According to r2SCAN, a Si dangling bond (backed by two O and one Si) near the interface of SiO2 on Si(111) (1.4 Å into the amorphous SiO2 from interface 1, total charge 0, reaction: Si• + H2 → Si-H + H) (remark: one path at one site in one model; the released atom ends up bonded, not free; an end point may not be fully relaxed; more than one step, with one saddle converged; the same calculation in HSE06 missed its lab check) has an activation energy of the forward reaction of 0.52 eV.
At the RPBE level, an O vacancy near the interface of SiO₂ on both polar faces of 4H-SiC (5.2 Å into the amorphous SiO2 from interface 1, the Si face, (0001), of 4H-SiC against SiO2, total charge 0, reaction: Si-Si + HF → Si-F + H-Si) (remark: one path at one site in one model; not checked against measurements) shows an activation energy of the forward reaction of 1.58 eV, a back-reaction barrier, E_b,rev of 3.17 eV and a ΔE_rxn of -1.58 eV.